First-principles data

r²SCAN gives Fe substituting for Mn in MnGa2O4 (I-4) (1 in 5) a net μ$_{spin}$ per cell of 24.07 μ_B and a maximum local spin moment of 4.240 μ_B.
GAM gives GaZn$_3$La$_4$ (11$\bar{2}$0) (R$\bar{3}$m) (13.1 Å thick layer) (remark: doubtful: the cell's symmetry or starting geometry may have kept it from a lower structure) a work function of 3.0 eV.
r²SCAN+SOC gives a neutral Pt vacancy defect (VPt) (site 2 of 3) in Zn$_2$PdPt$_5$ (Pbam) (32-atom host supercell) a density of states within about 0.4 eV of the Fermi energy of 0.755 states/eV per atom.
r²SCAN gives a Sn-for-P substitution (SnP) in Au$_2$BaP$_4$ (Fddd) (1 in every 16 substituted) an a-axis lattice constant of 6.417 Å, a cell parameter along the b axis of 9.229 Å, a c-axis length of 22.58 Å, a ⟨d⟩ from the doped site to its 3 NNs of 2.604 Å and a change in average atomic volume of 2.450 %.
HSE12 gives ZnBeTe$_2$ (010) (Pna2$_1$) (4.1 Å thick layer) an ionization energy of 6.5 eV.
SCAN+rVV10 predicts that beta-gallium(III) selenide has a calculated largest E$_g$ near the Fermi energy of 1.488 eV and a calculated ε(lowest unoccupied) − ε(highest occupied) of 1.488 eV. In experiments on Ga2Se3 (Cc), the band gap is 1.96 eV (β, 300 K, indirect, electroabsorption).
r²SCAN gives a neutral Ga vacancy defect (VGa) (site 2 of 3) in Al$_3$Ga$_3$N$_5$As (P3m1) (48-atom host supercell) a density of states within about 0.4 eV of the Fermi energy of 0.073 states/eV per atom.
r²SCAN+D3(BJ) predicts that ordered Y$_4$Ge$_{2.5}$Sn$_{0.5}$ (I$\bar{4}$) has a formation energy of -1.0 eV/atom.
PBEsol gives a neutral Bi antisite on the Sn site (BiSn) in BiSnAu (F$\bar{4}$3m) (supercell size: 24 atoms, reference: pure elements) an E$_{form}$ of 0.1 eV.
N12 gives Sn$_4$AuCo (R$\bar{3}$m) (remark: doubtful: it includes the strain energy of another functional's geometry) a formation energy of -0.2 eV/atom.
r²SCAN predicts that an Al-for-As substitution (AlAs) in ZnY$_8$As$_3$Te$_4$ (R$\bar{3}$m) (1 in every 6 substituted) has an a-axis lattice constant of 8.430 Å, a c-axis length of 21.27 Å, a ⟨d⟩ from the doped site to its 6 NNs of 2.937 Å and a change in average atomic volume of 0.856 %.
OFR2 predicts that D019 Ir$_3$Mo has a density of states within about 0.4 eV of the Fermi energy of 0.639 states/eV per atom.
PBEsol gives Cu$_3$Pt$_{12}$W (P4/mmm) a formation energy of -0.2 eV/atom.
PBEsol gives V$_4$MgS$_8$ (001) (F$\bar{4}$3m) (14.6 Å thick layer) a net spin moment of 0.4 μB per atom.
r²SCAN predicts that Si substituting for As (8-fold site) in La2Ir4InAs3 (P-4m2) (1 in 12) has a density of states within about 0.4 eV of the Fermi energy of 0.492 states/eV per atom.
vdW-DF-C09 predicts that Al substituting for Pt in MgHfPtZn (F-43m) (12.5% Al) has a density of states within about 0.4 eV of the Fermi energy of 0.364 states/eV per atom.
HSE06 gives a neutral Rh vacancy defect (VRh) in PtRh$_2$Fe (P4/mmm) (supercell size: 32 atoms, reference: pure elements) (remark: doubtful: it includes the strain energy of another functional's geometry) an E$_{form}$ of 2.2 eV.
PBEsol gives CoIr$_2$ (I4/mmm) a volume per atom of 13 Å^3/atom.
LDA predicts that a neutral O vacancy defect (VO) (next to 1 Cd and 3 Zn) in Zn$_5$CdO$_6$ (C222) (supercell size: 24 atoms, reference: pure elements) (remark: doubtful: it includes the strain energy of another functional's geometry) has an E$_{form}$ of 4.2 eV.
r²SCAN gives Cu$_2$LuSi$_2$ (I4/mmm) an a-axis lattice constant of 3.885 Å and a c-axis length of 9.947 Å. Experimentally, it has a = 3.907, c = 9.995 Å (ThCr2Si2 type, powder, 300 K, X-ray diffraction).
optB86b-vdW gives neutral Cu at an interstitial site (Cu$_{\mathrm{i}}$) in LiFrPo (P4/nmm) (24-atom host supercell) a net μ$_{spin}$ per cell of 0.926 μ_B and a maximum local spin moment of 0.211 μ_B.
HSE06 gives a neutral Al vacancy defect (VAl) in Al$_2$InSc$_3$N$_6$ (C2/m) (supercell size: 36 atoms, reference: pure elements) (remark: doubtful: it includes the strain energy of another functional's geometry) an E$_{form}$ of 9.4 eV.
vdW-DF3-opt1 gives the (010) surface of In2AlP3 (Cmc21) (10.5 Å film) a calculated smallest valence-to-conduction band gap at the same k-point of 1.290 eV.
SG4 gives Sn$_2$MgAs$_2$ (R$\bar{3}$m) (remark: doubtful: it includes the strain energy of another functional's geometry) a formation energy of -0.3 eV/atom.